DFT results

We ran DFT-PBEsol on CdS3Zn2 (I-4m2) and found that its unit-cell edge length a is 3.879 angstrom, its unit-cell edge length c is 16.71 angstrom, its density is 4.481 g/cm3 and its average distance from each atom to its closest neighbor is 2.360 angstrom. When IrRbS2 (R-3m) is calculated with MACE-MPA-0+D3(BJ) (machine-learned potential), the B0 is 71 GPa. We ran DFT-r2SCAN on double perovskite Ba2ILiO6 (remark: without LO-TO splitting) and found that its maximum zone-center phonon frequency (no LO-TO splitting) is 694 1/cm. When Mg2Se5Zn3 (I4/mmm) is calculated with MACE-MPA-0 (machine-learned potential), the B0 is 67 GPa. When BaLaSi2Zn2 (P-3m1) ((0001) plane strained biaxially by -1%) is calculated with SevenNet-l3i5 (machine-learned potential), the lowest optical phonon frequency at Γ (imaginary shown as negative) is 56.52 1/cm. When MgHgTe2 (Pmn21) (at 3 GPa) is calculated with DFT-HSE06, the unit-cell edge length a is 4.526 angstrom, the unit cell dimension b is 8.974 angstrom, the unit-cell edge length c is 6.361 angstrom, the density is 6.172 g/cm3, the average distance from each atom to its closest neighbor is 2.744 angstrom and the shortest Hg nearest-neighbour distance is 2.781 angstrom. We ran SevenNet-l3i5 (machine-learned potential) on Al2CoMoNi2 (I4/mmm) and found that its volume is 12.5 Å³ per atom. We ran DFT-r2SCAN on MoN5Nb4 (P-6m2) and found that its room-temperature resistivity is 47.9 uOhm cm.